Simulation summary

formula & case & functional & remark & stable charge across the gap of amorphous InGaZnO4 [e] \\
\hline
(B_Si + H) near the a-SiO$_2$/a-InGaZnO$_4$ interface (model 2) & 3.0 Å from interface 1 on the amorphous SiO$_2$ side & DFT-r2SCAN & one site in one model; shallow levels aren't counted & 0.00 \\